DFT results

| Compound | Symmetry | Functional | Bulk elastic modulus [GPa] |
|---|---|---|---|
| AlYPd2 | #123 | PET-OMat-S (machine-learned potential) | 102 |